Calculated properties

(110) surface of tungsten, initially bare, with 3.5 chlorine atoms added per square nanometer, recoil ejection of WCl from the surface, kick along the outward normal to the group WCl as a whole with ligands that it shared with its neighbours, which has 10 W-W and 2 Cl-W bonds to the surface and whose W lies 1.91 Å below the highest atom, 0.85 nm² cell at 0 K, one trajectory after a recoil of 12.74 eV / r2SCAN molecular dynamics / force pulling the WCl back (at 16.14 fs) 3.76 eV/Å / force pulling the WCl back (at 33.46 fs) 3.49 eV/Å / force pulling the WCl back (at 52.17 fs) 4.51 eV/Å / force pulling the WCl back (at 71.94 fs) 3.40 eV/Å / force pulling the WCl back (at 94.35 fs) 3.07 eV/Å / force pulling the WCl back (at 124.47 fs) 2.41 eV/Å